polar o-HfO2 with 6.25% of the cations replaced by B and 1.56% of the O sites left vacant as compensation, zero pressure, single Hf30B2O63 SQS realization, uniform (no nucleation or domain walls) switching via Pbcm with through-plane O displacement past the cations by r2SCAN+rVV10 (remark: not checked against measurements) => transition-state energy for polarization switching, relative to the initial polar state 216.9 meV per formula unit, E_reversed − E_initial (dopants fixed in place) 19.2 meV per formula unit, spontaneous polarization P_s (half the switched charge along c) 72.7 μC/cm2
ZrO2 in the polar orthorhombic Pca2_1 structure with Y replacing 3.12% and Sc replacing 3.12% of the cations, charge-balanced by vacancies on 1.56% of the O sites, zero pressure, single Zr30YScO63 SQS realization, uniform (no nucleation or domain walls) switching via Pbcm with through-plane O displacement past the cations by r2SCAN (remark: not checked against measurements) => transition-state energy for polarization switching, relative to the initial polar state 143.9 meV per formula unit, E_reversed − E_initial (dopants fixed in place) 2.3 meV per formula unit, spontaneous polarization P_s (half the switched charge along c) 67.5 μC/cm2
ZrO2 (polar orthorhombic, No. 29) doped with Gd and Ta on 12.5% and 12.5% of the cation sites respectively, zero stress, single Zr24Gd4Ta4O64 SQS cell, homogeneous polarization switching with polar and spacer layers interchanged by LDA (remark: not checked against measurements) => transition-state energy for polarization switching, relative to the initial polar state 26.4 meV per formula unit, E_reversed − E_initial (dopants fixed in place) -7.7 meV per formula unit, spontaneous polarization P_s (half the switched charge along c) 55.2 μC/cm2
Ti-substituted Pca2₁ ZrO2, 6.25% of cation sites, (111) film, +2% biaxial strain, Zr30Ti2O64 SQS cell, homogeneous polarization switching via the tetragonal phase by LDA (remark: not checked against measurements) => transition-state energy for polarization switching, relative to the initial polar state 32.8 meV per formula unit, E_reversed − E_initial (dopants fixed in place) 6.7 meV per formula unit, spontaneous polarization P_s (half the switched charge along c) 49.8 μC/cm2
wurtzite AlN, stress-free, uniform polarization reversal through the layered hexagonal structure by r2SCAN+rVV10 (remark: not checked against measurements) => transition-state energy for polarization switching, relative to the initial polar state 226.2 meV per formula unit
polar o-ZrO2 with 3.12% of the cations replaced by Ca and 1.56% of the O sites left vacant as compensation, (111) thin film, -2% epitaxial strain, one Zr31CaO63 SQS supercell, lowest unconstrained path found for ferroelectric switching of 32 f.u. by LDA (remark: not checked against measurements) => transition-state energy for polarization switching, relative to the initial polar state 20.2 meV per formula unit
ZrO2 (polar orthorhombic, No. 29) doped with Sc and Ta on 6.25% and 6.25% of the cation sites respectively, no applied stress, one quasirandom Zr28Sc2Ta2O64 supercell, single-domain homogeneous reversal by way of the T phase (P4_2/nmc) by LDA (remark: not checked against measurements) => transition-state energy for polarization switching, relative to the initial polar state 42.4 meV per formula unit, E_reversed − E_initial (dopants fixed in place) -0.8 meV per formula unit, spontaneous polarization P_s (half the switched charge along c) 56.9 μC/cm2
Ti-substituted Pca2₁ ZrO2, 9.38% of cation sites, fully relaxed, one Zr29Ti3O64 SQS, lowest unconstrained polarization switching pathway found for 32 f.u. by HSE06 on r2SCAN+rVV10 geometries (remark: not checked against measurements) => transition-state energy for polarization switching, relative to the initial polar state 15.4 meV per formula unit
polar orthorhombic (Pca21) HfO2 with Sr on 3.12% of the cation sites and compensating vacancies on 1.56% of the O sites, (001) film at 0% biaxial strain, one quasi-random Hf31SrO63 cell, uniform polarization reversal through the tetragonal structure by HSE06 on r2SCAN+rVV10 geometries (remark: not checked against measurements; the tetragonal structure is distorted) => transition-state energy for polarization switching, relative to the initial polar state 70.7 meV per formula unit
polar orthorhombic (Pca21) Hf0.5Zr0.5O2 with Ce on 3.12% of the cation sites, stress-free, one quasi-random Zr16Hf15CeO64 cell, lowest unconstrained path found for polarization reversal in 32 formula units by LDA (remark: not checked against measurements; its saddle is one of uniform reversal) => transition-state energy for polarization switching, relative to the initial polar state 46.0 meV per formula unit
Hf0.5Zr0.5O2 (polar orthorhombic, No. 29) doped with Al and Nb on 12.5% and 12.5% of the cation sites respectively, zero stress, single Hf12Zr12Al4Nb4O64 SQS cell, homogeneous polarization switching with polar and spacer layers interchanged by HSE06 on r2SCAN+rVV10 geometries (remark: not checked against measurements; may be too low, as this method's own top may lie elsewhere) => transition-state energy for polarization switching, relative to the initial polar state 0.3 meV per formula unit
polar orthorhombic (Pca21) HfO2 with Sc on 6.25% of the cation sites, compensating vacancies on 1.56% of the O sites and uncompensated vacancies on 1.56% of the O sites, stress-free, one quasi-random Hf30Sc2O62 cell, lowest unconstrained path found for polarization reversal in 32 formula units by LDA (remark: not checked against measurements; a path that begins at a vacancy wasn't tried) => transition-state energy for polarization switching, relative to the initial polar state 49.1 meV per formula unit
wz-Al0.75Sc0.25N with a cation-site In concentration of 8.33%, stress-free, single Al32Sc12In4N48 special quasirandom structure, collective polarization reversal through the hexagonal-BN-like intermediate by r2SCAN (remark: not checked against measurements) => transition-state energy for polarization switching, relative to the initial polar state 160.0 meV per formula unit, E_reversed − E_initial (dopants fixed in place) 9.5 meV per formula unit, spontaneous polarization P_s (half the switched charge along c) 117.1 μC/cm2
polar o-HfO2 with 6.25% of the cations replaced by Al and 1.56% of the O sites left vacant as compensation, (001) epitaxial film, biaxial strain of 0%, alloy modelled by one Hf30Al2O63 SQS, spatially uniform switching by oxygen transit through the metal planes, via Pbcm by LDA (remark: not checked against measurements) => transition-state energy for polarization switching, relative to the initial polar state 151.5 meV per formula unit, E_reversed − E_initial (dopants fixed in place) 12.7 meV per formula unit, spontaneous polarization P_s (half the switched charge along c) 70.6 μC/cm2
wurtzite ZnO, (0001) film at -2% biaxial strain, uniform polarization reversal through the layered hexagonal structure by r2SCAN+rVV10 (remark: not checked against measurements) => transition-state energy for polarization switching, relative to the initial polar state 385.1 meV per formula unit
polar o-ZrO2 with 6.25% of the cations replaced by Ni and 3.12% of the O sites left vacant as compensation, fully relaxed, one Zr30Ni2O62 SQS, lowest unconstrained polarization switching pathway found for 32 f.u. by LDA (remark: not checked against measurements) => transition-state energy for polarization switching, relative to the initial polar state 12.9 meV per formula unit
polar orthorhombic (Pca21) ZrO2, (001) film at -2% biaxial strain, lowest unconstrained path found for polarization reversal in 32 formula units by r2SCAN+rVV10 (remark: not checked against measurements; the path passes a structure below both polar states) => transition-state energy for polarization switching, relative to the initial polar state 27.7 meV per formula unit
polar orthorhombic (Pca21) Hf0.5Zr0.5O2, (111) thin film, -2% epitaxial strain, one Hf16Zr16O64 SQS supercell, lowest unconstrained path found for ferroelectric switching of 32 f.u. by LDA (remark: not checked against measurements) => transition-state energy for polarization switching, relative to the initial polar state 27.0 meV per formula unit
polar o-HfO2 with 6.25% of the cations replaced by Ba and 3.12% of the O sites left vacant as compensation, fully relaxed, one Hf30Ba2O62 SQS, lowest unconstrained polarization switching pathway found for 32 f.u. by HSE06 on r2SCAN+rVV10 geometries (remark: not checked against measurements) => transition-state energy for polarization switching, relative to the initial polar state 33.1 meV per formula unit
Hf0.5Zr0.5O2 in the polar orthorhombic Pca2_1 structure with La replacing 6.25% and Ge replacing 3.12% of the cations, charge-balanced by vacancies on 1.56% of the O sites, no applied stress, one quasirandom Zr15Hf14La2GeO63 supercell, single-domain homogeneous reversal by way of the T phase (P4_2/nmc) by r2SCAN (remark: not checked against measurements; includes an atom's hop to another site) => transition-state energy for polarization switching, relative to the initial polar state 36.0 meV per formula unit, E_reversed − E_initial (dopants fixed in place) -3.7 meV per formula unit, spontaneous polarization P_s (half the switched charge along c) 45.0 μC/cm2
wurtzite-type Al0.75Sc0.25N substituted with magnesium on 12.5% of the cation sites and compensating nitrogen vacancies on 4.17% of the nitrogen sites, fully relaxed, one Al30Sc12Mg6N46 SQS, lowest unconstrained polarization switching pathway found for 48 f.u. by PBEsol (remark: not checked against measurements) => transition-state energy for polarization switching, relative to the initial polar state 16.9 meV per formula unit
Hf0.5Zr0.5O2 (polar orthorhombic, No. 29) doped with Lu and Ta on 12.5% and 12.5% of the cation sites respectively, zero pressure, single Hf12Zr12Lu4Ta4O64 SQS realization, uniform (no nucleation or domain walls) switching via Pbcm with through-plane O displacement past the cations by r2SCAN (remark: not checked against measurements) => transition-state energy for polarization switching, relative to the initial polar state 154.6 meV per formula unit, E_reversed − E_initial (dopants fixed in place) -0.2 meV per formula unit, spontaneous polarization P_s (half the switched charge along c) 68.6 μC/cm2
polar o-Hf0.5Zr0.5O2 with 6.25% of the cations replaced by Y and 1.56% of the O sites left vacant as compensation, (001) film, -2% biaxial strain, Hf15Zr15Y2O63 SQS cell, homogeneous polarization switching via the tetragonal phase by r2SCAN (remark: not checked against measurements) => transition-state energy for polarization switching, relative to the initial polar state 45.4 meV per formula unit, E_reversed − E_initial (dopants fixed in place) 18.3 meV per formula unit, spontaneous polarization P_s (half the switched charge along c) 52.8 μC/cm2
Pca2₁ HfO2 with 6.25% V on cation sites and 3.12% N on anion sites, zero pressure, single Hf30V2O62N2 SQS realization, uniform (no nucleation or domain walls) switching via Pbcm with through-plane O displacement past the cations by r2SCAN+rVV10 (remark: not checked against measurements) => transition-state energy for polarization switching, relative to the initial polar state 149.5 meV per formula unit, E_reversed − E_initial (dopants fixed in place) 0.1 meV per formula unit, spontaneous polarization P_s (half the switched charge along c) 71.6 μC/cm2